* vacuum-separated ZrO2 (001) slab containing 6 cation layers and constructed from the monoclinic structure (space group P21/c), surface loading of 3 H2O for every 27 Å² of each face: r2SCAN+rVV10 (remark: the same calculation in HSE06 missed its lab check; some molecules are loosely bound and turn easily; sensitive to the arrangement of H; the k-mesh can miss a band edge) ionization energy from the bulk VBM at the surface with the higher vacuum level 7.09 eV, ionisation energy from the bulk band edge (face with the lower vacuum level) 6.13 eV
* a free-standing (-101) film of 8 cation layers cut from monoclinic (P21/c) HfO2, with 1 × (O replaced by 2 F) on each face per 35 Å² cell: r2SCAN+rVV10 (remark: the same calculation in HSE06 missed its lab check; the k-mesh can miss a band edge) ionisation energy I from bulk Ev (mean of top and bottom faces) 8.72 eV